Formula; Space group; Theory; Remark; Hole eff. mass (directional harmonic avg.) [mₑ]
NaAu3ZrTe4; P-42m; r2SCAN+SOC; doubtful; 0.581
S3Se2Zn5; #160; mBJ; -; 0.564